Calculated properties

Calculations on tetragonal ScLaP$_{2}$ (space group #123) (in the LaYP$_{2}$ lattice) with HSE12s yield a theoretical band gap of 0.0 eV.
With r2SCAN, we obtain for ScIr3C (space group Pm-3m) a mean density of states in a window of roughly ±0.2 eV centred on E$_{F}$ of 0.449 states/eV per atom.
Calculations on tetragonal AlAgMg$_{2}$Se$_{4}$ (space group #121) (ε$_{biax}$ = +2.4% in the (001) plane, all other strains zero) with PBEsol yield a lowest Γ-point phonon frequency excluding acoustic modes (imaginary reported as negative) of 48.23 1/cm, a direction-averaged optical dielectric constant of 5.852, an orientationally averaged refractive index in the long-wavelength limit of 2.419 and a n$_{e}$ − n$_{o}$ of -0.072.
With PET-MAD-S 1.6 (machine-learned potential), we obtain for rhombohedral Al$_{4}$CuRh (space group #166) a bulk modulus B$_{0}$ of 105 GPa.
With PBEsol, we obtain for monoclinic Ca$_{6}$Se$_{3}$O$_{2}$ (space group #12) a G$_{VRH}$ of 26.00 GPa, a Hill-averaged Young's modulus of 66.81 GPa, a Hill-averaged Poisson ratio of 0.285, a longitudinal sound speed in the polycrystalline material of 4.977 km/s, a v$_{t}$ (polycrystal) of 2.730 km/s and a Debye characteristic temperature from elastic data of 323.2 K.
Calculations on cubic ordered Mg$_{0.5}$Zn$_{0.5}$Y$_{2}$O$_{4}$ (space group #216) with r²SCAN+D3(BJ) yield a cell volume per atom of 14 Å3/atom.
Calculations on monoclinic ordered Sc$_{0.25}$Ga$_{0.25}$Al$_{0.5}$N (space group #6) (ε$_{biax}$ = -1% in the (100) plane) with PBEsol yield a cell volume per atom of 11 Å3/atom.
With r2SCAN, we obtain for CuAu-ordered copper thiogallate (space group #115) a ΔE$_{f}$ of -0.7 eV per atom.
With PET-OMat-S (machine-learned potential), we obtain for hexagonal Ta$_{3}$AsP$_{2}$ (space group #187) a lowest Γ-point phonon frequency excluding acoustic modes (imaginary reported as negative) of 120.2 1/cm.
Calculations on TaCoAl5 (space group P4/mmm) with HSE06 yield a theoretical band gap of 0.0 eV.
With r²SCAN+D3(BJ)-ATM, we obtain for tetragonal ordered Zr$_{0.5}$Ti$_{0.5}$C (space group #123) a product of resistivity and electron mean free path along the c direction of 26.49 10⁻¹⁶ Ω m².
Calculations on tetragonal B$_{2}$PAs (space group #115) (shear strain of +1.5% between the [100] and [001] directions) with PET-MAD-S 1.6 (machine-learned potential) yield a strain energy of 1.474 meV per atom and a shear stress τ of 2.480 GPa.
With HSE06, we obtain for Li2InGaO4 (space group I-4) (at 6 GPa) (remark: without LO-TO splitting) an ω$_{max}$(Γ) of 697 1/cm.
Calculations on triclinic WCrMo$_{8}$ (space group #2) with PBEsol yield a lowest Γ-point phonon frequency excluding acoustic modes (imaginary reported as negative) of 137.0 1/cm.
With r2SCAN, we obtain for cubic CuLiSe (space group #216) a cell volume per atom of 16 Å3/atom.
Calculations on tetragonal PbSn$_{8}$Si (space group #82) (in the Sn$_{8}$GeSi lattice) with HSE06 yield a theoretical band gap of 0.0 eV.